cubic PtIn2(111) grown on tetragonal Bi2O2Se(101) was studied in r2SCAN+rVV10 (remark: this method failed a lab check: work of separation), where its W_sep equals 0.733 J/m².
Within r2SCAN+rVV10, cubic ScS(100) grown on tetragonal NbIr(100) is found to have a W_sep of 3.07 J/m², a closest atomic contact across the interface of 2.30 Å and a contact potential difference of -1.80 eV.
tetragonal SnO2(101) grown on tetragonal ZnF2(101), coincidence cell 3 was studied in r2SCAN+rVV10, where its W_sep equals 2.52 J/m², its closest atomic contact across the interface equals 1.97 Å and its interface dipole potential equals 0.180 eV.
cubic SrF2(110) grown on tetragonal Mg2NF(001), coincidence cell 3 was studied in r2SCAN+rVV10, where its W_sep equals 0.744 J/m², its closest atomic contact across the interface equals 2.01 Å and its interface dipole potential equals -1.06 eV.
Pbam Y4C5(110) on Fm-3m BaO(100) was studied in r2SCAN+rVV10 (remark: this method failed a lab check: work of separation), where its W_sep equals 0.833 J/m².
orthorhombic Ru5Si3(010) grown on tetragonal CaHI(001) was studied in r2SCAN+rVV10 (remark: this method failed a lab check: work of separation), where its W_sep equals 0.477 J/m².
R-3m LiPb(01-12) on P-3m1 Cs2PtC2(11-20) was studied in r2SCAN+rVV10 (remark: this method failed a lab check: work of separation), where its W_sep equals 0.643 J/m².
Within r2SCAN+rVV10, hexagonal LaZn5(0001) grown on cubic ZnS(110) (remark: this method failed a lab check: work of separation) is found to have a W_sep of 1.03 J/m².